TaMo<sub>3</sub>Ni<sub>2</sub> (space group Fmm2); HSE06; formation energy: 0.10 eV/atom
HfZrPt<sub>4</sub>Ni<sub>2</sub> (space group I4/mmm); PBEsol; formation energy: -0.91 eV/atom
In<sub>4</sub>NAs<sub>2</sub>Sb (space group P3m1); HSE06; formation energy: 0.03 eV/atom
Ag<sub>2</sub>HgSnSe<sub>4</sub> (space group I-42m); HSE06; formation energy: -0.34 eV/atom
V2TiSiC4 (space group P3m1); PBEsol; formation energy: 0.02 eV/atom
MgB2Se2S2 (space group Cm); LDA; formation energy: -0.55 eV/atom
WPd<sub>3</sub>Cu<sub>2</sub> (space group P4/mmm); PBEsol; formation energy: -0.09 eV/atom
Sr2FeCuO6 (space group R-3); HSE06 (remark: doubtful); formation energy: -1.60 eV/atom
WGe2 (space group I4/mmm); RPA@r²SCAN; formation energy: 0.06 eV/atom
CrAlF<sub>6</sub> (space group R-3); r²SCAN; formation energy: -3.48 eV/atom
Cs<sub>2</sub>Rb<sub>6</sub>TeSe<sub>3</sub> (space group Fmm2); SevenNet-0 (machine-learned potential); formation energy: -1.06 eV/atom
Cu2GaSi (space group P4/mmm); SCAN+rVV10 (remark: doubtful: it includes the strain energy of another functional's geometry); formation energy: 0.10 eV/atom
NiCo<sub>2</sub>Al<sub>3</sub> (space group P4/mmm); rVV10; formation energy: -0.62 eV/atom
Mo<sub>3</sub>SnS<sub>7</sub>Te (space group P3m1); LDA; formation energy: -0.69 eV/atom
Ni<sub>8</sub>Al<sub>3</sub>B (space group P422); LAK (remark: doubtful: it includes the strain energy of another functional's geometry); formation energy: -0.11 eV/atom
SrCaLa<sub>2</sub>Rh (space group P4/mmm); vdW-DF-cx (remark: doubtful: it includes the strain energy of another functional's geometry); formation energy: -0.22 eV/atom
Zn<sub>4</sub>Se<sub>3</sub>SF<sub>4</sub> (space group P1); PET-MAD-S 1.6+D3(BJ) (machine-learned potential); formation energy: -1.48 eV/atom
Sc<sub>3</sub>CuRh<sub>2</sub>Ga<sub>3</sub> (space group P-62m); r²SCAN; formation energy: -0.80 eV/atom
Rb<sub>2</sub>PdClF<sub>2</sub>Br (space group Amm2); PBEsol; formation energy: -1.75 eV/atom
B2 VRu (space group Pm-3m); RPA@PBEsol (remark: doubtful: it includes the strain energy of another functional's geometry); formation energy: -0.29 eV/atom
NaBeSb (space group P63/mmc); MS0; formation energy: -0.23 eV/atom
Nb<sub>2</sub>IrCu (space group P4/mmm); MS2; formation energy: -0.21 eV/atom
Zr<sub>2</sub>PdNi<sub>3</sub>Al<sub>2</sub> (space group P3m1); r²SCAN; formation energy: -0.69 eV/atom
Zn<sub>2</sub>ZrO<sub>4</sub> (space group Imma); BLYP; formation energy: -2.36 eV/atom